{"compound": "interstitial H in amorphous InGaZnO4 of low density (5.53 g/cm³)", "system": "charge +1, as a hydroxyl whose O is bonded to Ga at 1.88 Å, In at 2.18 Å, with the next O 1.78 Å from H", "method": "r2SCAN", "remark": "a learned potential made the glass; this method's wavenumbers just missed their lab check", "harmonic O-H stretch wavenumber [cm-1]": 3296, "O-H bond length [Å]": 0.988, "Bader charge of H [e]": 0.63}